First-principles data

* LaIrPtAl2 (P4/nmm): r2SCAN mean atoms-in-molecules (AIM) basin volume for La 20.7 Å³, mean atoms-in-molecules (AIM) basin volume for Ir 26.5 Å³, mean atoms-in-molecules (AIM) basin volume for Pt 34.5 Å³, mean atoms-in-molecules (AIM) basin volume for Al 7.0 Å³
* LiYCr2O8 (I-4m2, tetragonal): r2SCAN mean atoms-in-molecules (AIM) basin volume for Li 3.7 Å³, mean atoms-in-molecules (AIM) basin volume for Y 11.9 Å³, mean atoms-in-molecules (AIM) basin volume for Cr 6.9 Å³, mean atoms-in-molecules (AIM) basin volume for O 15.4 Å³
* Ta4FeP (P4/mcc): r2SCAN mean atoms-in-molecules (AIM) basin volume for Ta 15.9 Å³, mean atoms-in-molecules (AIM) basin volume for Fe 14.0 Å³, mean atoms-in-molecules (AIM) basin volume for P 16.2 Å³
* Ca2MgPt3Ga4 (P-4m2, tetragonal): r2SCAN mean atoms-in-molecules (AIM) basin volume for Ca 13.8 Å³, mean atoms-in-molecules (AIM) basin volume for Mg 6.4 Å³, mean atoms-in-molecules (AIM) basin volume for Pt 28.6 Å³, mean atoms-in-molecules (AIM) basin volume for Ga 18.1 Å³
* C8H10N2OS (P-1, triclinic): r²SCAN+rVV10 mean atoms-in-molecules (AIM) basin volume for C 9.9 Å³, mean atoms-in-molecules (AIM) basin volume for H 5.3 Å³, mean atoms-in-molecules (AIM) basin volume for O 14.4 Å³, mean atoms-in-molecules (AIM) basin volume for N 14.5 Å³, mean atoms-in-molecules (AIM) basin volume for S 30.6 Å³
* MgGa3Sn (Pmmn, orthorhombic): r2SCAN mean atoms-in-molecules (AIM) basin volume for Mg 7.6 Å³, mean atoms-in-molecules (AIM) basin volume for Ga 22.8 Å³, mean atoms-in-molecules (AIM) basin volume for Sn 28.8 Å³
* Fr4US5 (I4, tetragonal): r²SCAN+rVV10 mean atoms-in-molecules (AIM) basin volume for Fr 43.1 Å³, mean atoms-in-molecules (AIM) basin volume for U 20.1 Å³, mean atoms-in-molecules (AIM) basin volume for S 36.0 Å³
* Sr3Zn2In2 (C2/m): r2SCAN mean atoms-in-molecules (AIM) basin volume for Sr 22.7 Å³, mean atoms-in-molecules (AIM) basin volume for Zn 28.6 Å³, mean atoms-in-molecules (AIM) basin volume for In 46.1 Å³